When an O vacancy near the HfO$_2$/Ga-terminated GaAs(001) interface (1.1 Å into the amorphous HfO2 from interface 2, the lower cation-terminated (001) face of GaAs against HfO2, at a site bonded to 1 Ga + 2 Hf) is calculated with TASK (remark: one site in one model; shallow levels aren't counted; includes a wider rearrangement of the stack; the defect moves or rebonds away from this site; a lower structure may be missing), the equilibrium defect charge state across the full band gap of GaAs is 2 e.
When an As dangling bond (backed by two Ga and one Al) with added OH near the interface of Al2O3 on As-terminated GaAs(001) (1.0 Å inside GaAs from interface 2, where its bottom As-terminated (001) surface meets Al$_2$O$_3$) is calculated with HSE06 (remark: one site in one model; shallow levels aren't counted; a lower structure may be missing; the passivant also bonds to other atoms), the equilibrium defect charge state across the full band gap of GaAs is 0.00 e.